cubic Cs2Mg2(SO4)3 in P213
functional: r²SCAN
high-frequency dielectric constant ε_∞ (r2SCAN): 2.55

rhombohedral C11H9O10 in R-3
functional: r²SCAN
high-frequency dielectric constant ε_∞ (r2SCAN): 1.96

trigonal Ca2PbI6 in P-31m
functional: r²SCAN
high-frequency dielectric constant ε_∞ (r2SCAN): 4.23

orthorhombic TlGaF4 in Cmcm
functional: r²SCAN
high-frequency dielectric constant ε_∞ (r2SCAN): 2.88